First-principles data

- orthorhombic RhRaGe(001) surface in Pnma: DFT-r2SCAN E_surf 0.4 J/m2
- tetragonal Os₂USi₂(112) surface in I4/mmm: DFT-r2SCAN E_surf 2.3 J/m2
- hexagonal Rh₃ThSi₂(202̄1) surface in P6/mmm: r2SCAN+rVV10 E_surf 1.9 J/m2
- cubic PtRaP(100) surface in P2₁3: DFT-r2SCAN E_surf 0.7 J/m2
- tetragonal Pt₂SrSb₂(112) surface in P4/nmm: DFT-r2SCAN E_surf 0.6 J/m2
- tetragonal aluminum arsenate(100) surface in I4₁md: r2SCAN+rVV10 E_surf 1.3 J/m2
- HfRe2 in P63/mmc, (0001) surface, another cut: DFT-PBE E_surf 3.0 J/m2
- tetragonal AlRu₂La₂(001) surface in P4/mbm: DFT-r2SCAN E_surf 0.8 J/m2
- tetragonal Pb₂TlSe₆(001) surface in I4/mcm: r2SCAN+rVV10 E_surf 0.3 J/m2
- monoclinic Fe₅S₁₂(100) surface in C2/m, alternative termination, non-spin-polarized: r2SCAN+rVV10 E_surf 0.8 J/m2
- ThTe in Pm-3m, (210) surface: r2SCAN+rVV10 E_surf 1.2 J/m2
- monoclinic BiHf₂(001) surface in C2/m: r2SCAN+rVV10 E_surf 0.8 J/m2
- YAg in Pm-3m, (211) surface: DFT-PBE E_surf 1.1 J/m2
- hexagonal PdCaAs(101̄2) surface in P6₃/mmc: DFT-r2SCAN E_surf 0.8 J/m2
- cubic RePaO₆(101) surface in Fd3̄m: DFT-r2SCAN E_surf 0.4 J/m2
- hexagonal SnAuLu(101̄3) surface in P6̄m2: r2SCAN+rVV10 E_surf 1.4 J/m2
- tetragonal AlTi₅Sb₂(321) surface in I4/mcm: DFT-r2SCAN E_surf 1.7 J/m2
- cubic ZnPt(110) surface in Pm3̄m: DFT-PBE E_surf 1.1 J/m2
- tetragonal CaBaSbH(111) surface in P4/nmm: r2SCAN+rVV10 E_surf 0.6 J/m2
- YbPt in Pm-3m, (211) surface: r2SCAN+rVV10 E_surf 1.4 J/m2
- tetragonal AlRe₂(110) surface in I4/mmm: DFT-PBE E_surf 2.6 J/m2
- monoclinic Cu₂GeI₄(201) surface in C2/m: optB86b-vdW E_surf 0.2 J/m2
- trigonal PbCu₂YP₂(0001) surface in P3̄m1, different surface termination: DFT-r2SCAN E_surf 0.5 J/m2
- hexagonal thallium(III) chloride(112̄0) surface in P6̄2c: r2SCAN+rVV10 E_surf 0.3 J/m2
- BaCeN2 in P63/mmc, (10-11) surface: r2SCAN+rVV10 (remark: may be polar) E_surf 1.4 J/m2
- SrCu in Pnma, (101) surface: DFT-r2SCAN E_surf 0.6 J/m2
- orthorhombic CuYS₂(100) surface in Pnma: r2SCAN+rVV10 E_surf 0.8 J/m2
- NaCaAs in P4/nmm, (001) surface: r2SCAN+rVV10 E_surf 0.4 J/m2
- TmPd2In in Fm-3m, (111) surface: DFT-r2SCAN E_surf 1.4 J/m2
- hexagonal AuBaP(101̄2) surface in P6₃/mmc: r2SCAN+rVV10 E_surf 0.8 J/m2
- tetragonal NbGeSb(001) surface in P4/nmm: DFT-r2SCAN E_surf 0.9 J/m2
- orthorhombic NiSmGe(101) surface in Pnma, NM calculation: DFT-r2SCAN E_surf 1.0 J/m2